gaseous PCl2(SMe) (name: dichloro(methanethiolato)phosphine) was studied in ωB97M-V//ωB97X-D3(BJ), where its weight of P-centered 3p orbitals in the relaxed anion's excess-electron orbital equals 65 %, its weight of S-centered 3p orbitals in the relaxed anion's excess-electron orbital equals 19 %, its weight of Cl-centered 3p orbitals in the relaxed anion's excess-electron orbital equals 12 % and its rms radius of the added electron's orbital at the anion equilibrium geometry equals 1.9 Å.
Within ωB97M-V//ωB97X-D3(BJ), gaseous P(SH)2 (name: bis(sulfanyl)phosphorus) is found to have a weight of P-centered 3p orbitals in the relaxed anion's excess-electron orbital of 87 %, a weight of H-centered 1s orbitals in the relaxed anion's excess-electron orbital of 6 % and an rms radius of the added electron's orbital at the anion equilibrium geometry of 1.8 Å.